{"formula": "Si dangling bond backed by N_2O, with added S, in the interface region of Si4O5N2 on a Si(001) substrate", "case": "z = 4.1 Å into amorphous Si4O5N2, with z = 0 at interface 1", "xc": "HISS", "remark": "one site in one model; shallow levels aren't counted; a lower structure may be missing; the passivant also bonds to other atoms; its rebonding leaves an atom further out short of a bond", "stable charge state at the Si VBM [e]": 1, "thermodynamically stable charge state for EF at the Si CBM [e]": -1}
{"formula": "In on Si's site near the interface of SiO2 on Si(001) (model 3)", "case": "3.4 Å deep in Si, measured from interface 1", "xc": "HISS", "remark": "one site in one model; shallow levels aren't counted", "stable charge state at the Si VBM [e]": 0.00, "thermodynamically stable charge state for EF at the Si CBM [e]": -1}
{"formula": "vacant O site near the interface of the HfO2/SiO2 stack on the (001) face of Si", "case": "0.8 Å into amorphous SiO2 from interface 3 (second SiO2/HfO2 interface), site bonded to 2 Hf and 1 Si", "xc": "HISS", "remark": "one site in one model; shallow levels aren't counted; the defect moves or rebonds away from this site", "stable charge state at the Si VBM [e]": 2, "thermodynamically stable charge state for EF at the Si CBM [e]": 0.00}